Simulation summary

Task: estimate the hybrid DFT (HSE06) result for C on Si's site near the interface of nitrided SiO2 on 4H-SiC(11-20) (0.9 Å into the 4H-SiC from interface 2, at a site bonded to 1 C + 2 N + 1 O) (remark: one site in one model; this method missed its lab check).
Answer: isotropic C-13 hyperfine parameter of the atom with the largest spin population, charge +1 83.8 MHz